With MACE-MPA-0+D3(BJ) (machine-learned potential), we obtain for Cd2Zn3S4Se (Imm2) a formation energy of -0.75 eV/atom.
With PBEsol, we obtain for SrMg2PtGe (No. 107) a lowest optical phonon at the zone centre (negative if imaginary) of 83.67 cm⁻¹.
Calculations on the Si3C(001) surface (No. 63) (5.0 Å thick layer) with PBEsol yield a surface energy of 1.56 J/m2.
With rVV10, we obtain for CoSeBr (No. 2) a theoretical widest gap near the Fermi level of 0.430 eV and a theoretical gap between filled and empty levels of 0.430 eV.